First-principles data

1. BN (#194), +3.6% biaxial strain in the (0001) plane: optB88-vdW (remark: doubtful) hole effective mass (harmonic mean over directions) 1.236 m₀
2. InHgAsS3 (#9): PBE hole effective mass (harmonic mean over directions) 0.592 m₀
3. Au2ScGaS4 (#164): r2SCAN+D3(BJ) hole effective mass (harmonic mean over directions) 0.645 m₀, Voigt–Reuss–Hill shear modulus 22.13 GPa, Young's modulus (Voigt–Reuss–Hill average) 60.69 GPa, single-crystal elastic constant C11 95.77 GPa, single-crystal elastic constant C12 38.20 GPa
4. Si2GeN4 (#11), -2% uniaxial strain along [010]: GFN1-xTB (tight binding) hole effective mass (harmonic mean over directions) 2.135 m₀, energy relative to the unstrained structure 4.576 meV/atom, applied uniaxial stress (σ > 0 for tension) -6.237 GPa